Calculated properties

We ran DD-r2SCAN + one-dimensional multiphonon theory with HSE06 coupling on a vacancy of Ga next to interstitial H in beta-Ga2O3 (space group C2/m) (on the Ga site with 4 O neighbours at a mean 1.84 Å, net spin 1 μB at charge -1 and 0 μB at charge -2, in a metastable form at charge -1) (remark: such values missed their lab check badly, and real capture can be far faster) and found that its direct NMP electron capture cross section, 300 K, charge state -1 is 1.8e-22 cm².
When the gas-phase insertion SiH(N(CH3)2)3 + GeH2 → CH3N(CH3)Si(GeH3)(N(CH3)2)N(CH3)CH3 is calculated with transition-state theory with Eckart tunneling on ωB97M-V//ωB97X-D3(BJ) (remark: this method missed its lab check on rates; overstated, as the saddle lies below the reactants; may be far slower at low pressure), the log₁₀ of the second-order rate constant (cm³ molecule⁻¹ s⁻¹) in the infinite-pressure limit at 100 °C is -10.6, the log₁₀ of the second-order rate constant (cm³ molecule⁻¹ s⁻¹) in the infinite-pressure limit at 200 °C is -11.5, the log₁₀ of the second-order rate constant (cm³ molecule⁻¹ s⁻¹) in the infinite-pressure limit at 300 °C is -12.0 and the log₁₀ of the second-order rate constant (cm³ molecule⁻¹ s⁻¹) in the infinite-pressure limit at 400 °C is -12.3.
When gaseous MoH2Cl3 (name: trichlorodihydridomolybdenum) is calculated with G0W0@ωB97X-D3(BJ)//ωB97X-D3(BJ) (remark: not checked against measurements), the BE of occupied level 7 (levels counted from the highest, degeneracies grouped) is 13.3 eV, the BE of occupied level 8 (levels counted from the highest, degeneracies grouped) is 13.5 eV, the BE of occupied level 9 (levels counted from the highest, degeneracies grouped) is 13.9 eV, the BE of occupied level 10 (levels counted from the highest, degeneracies grouped) is 14.1 eV, the BE of occupied level 11 (levels counted from the highest, degeneracies grouped) is 15.0 eV and the BE of occupied level 12 (levels counted from the highest, degeneracies grouped) is 25.0 eV.
When a Zn antisite on the Ga site next to substitutional W on the In site in IGZO (space group P2/m) (Ga and Zn ordered in rows, charge 0, spin 1, on the In site with 6 O at a mean 2.19 Å, about Cs symmetry, nucleus: W with 6 O at 2.02 to 2.14 Å, part of the defect and with the most spin) is calculated with DD-PBE0 on HSE06 geometries (remark: transition-metal guests' couplings missed their lab check; sensitive to the k-mesh; rough, as it's sensitive to the k-mesh; the orbital term is left out, and may be large; the isotropic part lacks core polarization), the dipolar hyperfine constant T(¹⁸³W) (A∥ = A_iso + 2T) is 16.5 MHz.